DFT results

r2SCAN gives HgAg$_{2}$SiSeS$_{3}$ (Cm, monoclinic) an elastic constant (C46) of 0.3 GPa.

HSE06 gives Tb₃CuGeSe₇ (P6₃, hexagonal) (remark: 4f levels left out) a theoretical least direct gap of 2.08 eV.

r2SCAN gives Rh$_{6}$SrSbAs$_{3}$ (P$\bar{6}$m2, hexagonal) an energy of formation of -0.65 eV per atom.

r2SCAN gives LaCu4Au8 (I4/mmm) an interband ε2 (0.5 eV) of 105, an interband ε2 (0.75 eV) of 77, an interband ε2 (1 eV) of 55, an interband ε2 (1.25 eV) of 34, an interband ε2 (1.5 eV) of 24 and an interband ε2 (2 eV) of 12.